DFT results

1. amorphous ternary oxide containing gallium and zinc in a mole ratio of 1 to 2, Zn atom (neighbours O at 1.93, 1.96 and 2.07 Å; nearest metal Zn at 3.00 Å; 1.74 Å from the defect) at an O vacancy with one H 2.9 Å away (charge 0; as H on metal; the missing O was bonded to 1 Ga and 3 Zn; the metals nearest to the vacant site are Zn at 1.7 Å, Zn at 1.9 Å, Ga at 3.4 Å, Zn at 3.4 Å and Ga at 3.6 Å): HSE06 on r²SCAN geometries (remark: a learned potential made the glass; this form is never the stable one in HSE06) atomic s spin population ρs in the PAW sphere 0.067 electrons, p-orbital spin population in the atom's PAW sphere 0.045 electrons, nd↑ − nd↓ in the atom's PAW sphere 0.005 electrons
2. a single In adatom on bare Si(100), with buckled dimers (p(2×2)), unreacted with the surface: HSE06+D3(BJ)//r²SCAN+rVV10 (remark: the same calculation in r2SCAN+rVV10 missed its lab check) Eb = E_slab + E_atom − E_slab+atom 2.68 eV